{"formula": "substrate-free HfO2 film 6 cation layers thick, cut parallel to the (001) plane of the monoclinic P21/c crystal", "case": "2×1 cell, bare, doped with 2 Gd for Hf and 1 O vacancy per 53 Å² cell, dopants in the outermost cation layer", "xc": "PBEsol on r²SCAN+rVV10 geometries", "remark": "not checked against measurements; includes a lasting rearrangement of the host", "solution energy (taking up bixbyite Gd2O3 and giving off monoclinic HfO2) [eV per Gd]": -0.325, "change on doping in the vacuum-level step (face near the dopants minus far face) [eV]": -1.17}
{"formula": "a free-standing (100) film of 6 cation layers cut from polar orthorhombic (Pca21) Hf0.5Zr0.5O2", "case": "polar axis c, Hf and Zr in alternate planes, 1×2 cell, bare, doped with 2 Gd for Hf and 1 O vacancy per 51 Å² cell, dopants in the outermost cation layer at the face with the lower vacuum level before doping", "xc": "r²SCAN+rVV10", "remark": "not checked against measurements; the doped film is only metastable", "solution energy (taking up bixbyite Gd2O3 and giving off monoclinic HfO2) [eV per Gd]": 0.033, "change on doping in the vacuum-level step (face with the higher vacuum level before doping minus face with the lower vacuum level before doping) [eV]": 1.32}
{"formula": "Pca2_1 ZrO2 (100) slab in vacuum (6 cation layers)", "case": "polar axis along c, 1×2 supercell, clean surfaces, 2 Gd substituting for Zr in the outermost cation layer, 1 O vacancy, both per 51 Å² supercell", "xc": "r²SCAN+rVV10", "remark": "not checked against measurements; the doped film is only metastable", "solution energy (taking up bixbyite Gd2O3 and giving off monoclinic ZrO2) [eV per Gd]": 0.145, "change on doping in the vacuum-level step (face near the dopants minus far face) [eV]": -0.78}